Calculated properties

Compound & Case & Method & Remark & Result \\
\hline
otherwise chlorine-covered silicon (001)-(2×1) surface & reaction SiH2Cl2(g) → SiH2Cl* + Cl* (dissociative adsorption) at the two atoms of one dimer (bare Si and bare Si), 2.36 nm² cell & r2SCAN+rVV10 & - & d(Si–Si) at the TS (bond formed) 2.79 Å; d(Cl–Si) at the TS (bond formed) 2.23 Å; d(Si–Cl) at the TS (bond cleaved) 2.30 Å; lower bound on ν‡ (imaginary mode, absolute value) 85 1/cm \\
clean Si$_{0.75}$Ge$_{0.25}$(001)-(2×1) strained to Si (−1.0%) & reaction Si2H6(g) → Si2H5* + H* (dissociative adsorption) at the two atoms of one dimer (bare Si and bare Si), 2.36 nm² cell & r2SCAN+rVV10 & one random arrangement of the alloy & d(Si–Si) at the TS (bond formed) 2.90 Å; d(H–Si) at the TS (bond formed) 1.62 Å; d(Si–H) at the TS (bond cleaved) 1.69 Å; lower bound on ν‡ (imaginary mode, absolute value) 139 1/cm \\